Crystal, Space group, System, Functional, Boron–oxygen separation for the 4th closest O in the combined coordination environment of B and its unrelaxed site [Å], B–O bond-stretching force constant (4th closest O atom among the neighbours of B and of its original site) [eV/Å²], Boron–oxygen separation for the 5th closest O in the combined coordination environment of B and its unrelaxed site [Å], B–O bond-stretching force constant (5th closest O atom among the neighbours of B and of its original site) [eV/Å²], Boron–oxygen separation for the 6th closest O in the combined coordination environment of B and its unrelaxed site [Å], B–O bond-stretching force constant (6th closest O atom among the neighbours of B and of its original site) [eV/Å²]
rhombohedral ZnInGaO4 (indium gallium zinc oxide), R3m, "substitutional B on the In site, charge state +3, 1 unpaired e⁻, B relaxed off-site, ordered model", DFT-r2SCAN, 1.54, 6.2, 2.48, 2.7, 3.00, 0.3